DFT results

| compound | space group | case | functional | result |
|---|---|---|---|---|
| Mg₂Cu₃P | R3̄m | - | MACE-MPA-0 (machine-learned potential) | arithmetic mean of the Voigt and Reuss shear moduli 42.01 GPa; polycrystalline Young's modulus (Hill) 108.8 GPa; elastic tensor component C11 142.7 GPa; elastic tensor component C12 56.31 GPa; elastic tensor component C13 54.66 GPa; elastic tensor component C33 180.7 GPa |
| La₂PdSi₃ | Pmm2 | under biaxial strain of +1% in the (001) plane | r²SCAN | first-shell Pd bond distance (max.) 2.426 Å; lattice strain Δd/d_0 of the (001) planes -0.585 % |